When HfV2Al4 (I4/mmm) is calculated with r2SCAN meta-GGA, the density of electronic states g(E) within roughly 0.2 eV on either side of the Fermi level is 0.449 states/eV per atom.
We ran PET-OMat-S (machine-learned potential) on InGa2BAs2P2 (No. 8) and found that its polycrystalline longitudinal elastic wave velocity v_l is 5.210 km s⁻¹, its transverse acoustic velocity v_T in polycrystalline form is 3.009 km s⁻¹ and its θ_D from the mean sound velocity is 360.6 K.
We ran r2SCAN meta-GGA on CoInSi (No. 11) (remark: without LO-TO splitting) and found that its ω_max(Γ) is 402 cm-1.
When ZnSiN2 (No. 122) is calculated with DFT (PBEsol), the bulk modulus is 212 GPa.
When GaAl3P3As (No. 25) is calculated with PET-OMAD-S (machine-learned potential), the θ_D from the mean sound velocity is 434.6 K.
We ran PET-OMAD-S (machine-learned potential) on MgPtAgIn (No. 216) and found that its bulk modulus is 108 GPa.
We ran rVV10 on ScAs3S6 (No. 160) and found that its lowest ω_opt(Γ) (< 0 if imaginary) is -37.87 cm-1.
We ran r2SCAN meta-GGA on MgCdSi2Sb4 (No. 82) (remark: doubtful) and found that its average high-frequency dielectric constant is 12.69 and its orientationally averaged refractive index in the long-wavelength limit is 3.562.